DFT results

compound & space group & case & functional & remark & result \\
\hline
OH-terminated α-quartz SiO$_{2}$(0001) with 9.7 OH nm⁻² as geminal silanols & - & C atom (in C12H33N4Zr; bonded to 2 H, N and C; C-N 1.48 Å, C-C 1.51 Å) of reacted Zr(NEtMe)4 (turned into C12H33N4Zr (with H from the slab, on O)), surface coverage 0.70 nm⁻² & r²SCAN on r²SCAN+rVV10 geometries & other products may be lower & Bader effective charge of carbon in the ground state 0.36 e; Q$_{Bader}$ of C (final state, incl. core-hole charge) -0.77 e; adsorbate Bader electron gain in the core-hole state (overstates charge transfer) 0.06 \\
NH$_{2}$/NH-terminated β-Si$_{3}$N$_{4}$(0001) with 6.0 NH$_{2}$ nm⁻² and 6.0 NH nm⁻² & - & C atom (bonded to 3 H and Al; one of 3 alike) of intact adsorbed AlMe3, surface coverage 0.67 nm⁻² & r²SCAN on r²SCAN+rVV10 geometries & - & Bader effective charge of carbon in the ground state -0.66 e; Q$_{Bader}$ of C (final state, incl. core-hole charge) -1.35 e; adsorbate Bader electron gain in the core-hole state (overstates charge transfer) 0.07; range of initial-state C 1s core-level shifts among like atoms (max − min) 0.16 eV \\
Ru(0001) with a quarter monolayer of atomic oxygen adsorbed at hcp hollows in a (2×2) arrangement & - & C atom (in C6H6Mo; bonded to H, 2 C and Mo; one of 6 alike) of reacted Mo(C6H6)2 (split into C6H6Mo (on O and Ru) and C6H6 (with no bond to the surface)), surface coverage 0.99 nm⁻² & r²SCAN on r²SCAN+rVV10 geometries & other products may be lower & Bader effective charge of carbon in the ground state -0.10 e; Q$_{Bader}$ of C (final state, incl. core-hole charge) -1.30 e; adsorbate Bader electron gain in the core-hole state (overstates charge transfer) 0.87; range of initial-state C 1s core-level shifts among like atoms (max − min) 0.18 eV \\
Rh(111) (clean surface) & - & C atom (in C4H12N2Si; bonded to 3 H and N; one of 4 alike) of reacted SiH2(NMe2)2 (split into C4H12N2Si (on Rh) and 2 × H (on Rh)), surface coverage 1.01 nm⁻² & r²SCAN on r²SCAN+rVV10 geometries & other products may be lower; the hole is probably overscreened in this small cell; a charge-transfer final state, so the main line may lie higher & Q$_{Bader}$ of C (final state, incl. core-hole charge) -0.74 e; adsorbate Bader electron gain in the core-hole state (overstates charge transfer) 0.66 \\
CoSi$_{2}$(111) without adsorbates, its outer trilayer consisting of one Co plane between two Si planes & - & C atom (in C2CoNO3; bonded to O and Co; one of 2 alike) of reacted Co(CO)3(NO) (split into C2CoNO3 (on Co and Si) and CO (on Co)), surface coverage 0.91 nm⁻² & r²SCAN on r²SCAN+rVV10 geometries & other products may be lower & Bader effective charge of carbon in the ground state 0.98 e; Q$_{Bader}$ of C (final state, incl. core-hole charge) 0.34 e; adsorbate Bader electron gain in the core-hole state (overstates charge transfer) 0.85 \\
Ir(111) with a quarter monolayer of O adsorbed at fcc hollows in a (2×2) pattern & - & C atom (bonded to 2 H and 2 C; 2.5 Å above the adsorbate-free surface's top heavy atom) of intact adsorbed Ru(EtCp)2, surface coverage 0.98 nm⁻² & r²SCAN on r²SCAN+rVV10 geometries & partly dissociated, with a bond stretched by over 18%; the hole is probably overscreened in this small cell & Q$_{Bader}$ of C (final state, incl. core-hole charge) -1.08 e; adsorbate Bader electron gain in the core-hole state (overstates charge transfer) 0.36 \\
Mo(110) (clean surface) & - & C atom (in C5H13O2Si; bonded to 2 H, C and Si) of reacted Si(nPr)(OMe)3 (split into C5H13O2Si (on Mo) and CH3O (on Mo)), surface coverage 0.65 nm⁻² & r²SCAN on r²SCAN+rVV10 geometries & other products may be lower & Bader effective charge of carbon in the ground state -0.76 e; Q$_{Bader}$ of C (final state, incl. core-hole charge) -1.37 e; adsorbate Bader electron gain in the core-hole state (overstates charge transfer) 0.60 \\
monoclinic-phase HfO$_{2}$(001) capacitor with Ti$_{3}$AlC(001) electrodes & - & C atom (bonded to 6 Ti at 2.04 to 2.16 Å; 4.0 Å from the defect's centre; 2.0 Å into the electrode from the electrode's outer plane) at a C vacancy (2.0 Å into the electrode from the electrode's outer plane) in a stack & r2SCAN meta-GGA & one small model of the interface; the stack's own moments are left out & Bader atomic charge Q$_{B}$(C) in the electronic ground state -2.29 e \\
amorphous Al2O3 with 7.2 OH per nm² & - & C atom (bonded to H and 2 N; one of 2 alike) of intact adsorbed 1,2,4-triazole, coverage 0.90 per nm² & r²SCAN on r²SCAN+rVV10 geometries & one small patch, and a learned potential made the glass; the surface is metastable, as it has a lower form & Bader effective charge of carbon in the ground state 1.10 e; range of initial-state C 1s core-level shifts among like atoms (max − min) 0.32 eV \\
gaseous trimethyl(pyrrolidino)silane (SiMe3(NC4H8)) & - & C atom (bonded to 2 H and 2 C; one of 2 alike), isolated gas-phase molecule & r²SCAN on r²SCAN+rVV10 geometries & - & Bader effective charge of carbon in the ground state 0.02 e; Q$_{Bader}$ of C (final state, incl. core-hole charge) -1.09 e \\
4H-SiC & P63mc & F on C's site next to a vacancy of C, 4H polytype, charge +3, on the C site with 4 Si at 1.89 Å and the C site with 4 Si at 1.88 to 1.90 Å & r2SCAN meta-GGA & the vacancy's electrons may be shared out unevenly & Bader effective charge of an individual C atom at a distance of 4.6 Å from the defect center -2.68 e \\
distorted cubic TaN(100) without adsorbates & - & C atom (bonded to H, 2 C and Hf; one of 5 alike) of intact adsorbed HfCp(NMe2)3, surface coverage 0.65 nm⁻² & r²SCAN on r²SCAN+rVV10 geometries & the thin slab distorts; the surface is metastable, as it has a lower form; a bond of the surface opens & Bader effective charge of carbon in the ground state -0.11 e \\